Calculated properties

S substituting for Co at the Σ5 (310)[001] symmetric tilt grain boundary in fluorite CoSi₂, one solute atom per 0.89 nm²
functional: r2SCAN meta-GGA
remark: not checked against measurements; a lower, rearranged form isn't counted
minimum segregation energy over all sites, relative to a substitutional site in bulk CoSi₂ (negative if bound): -0.48 eV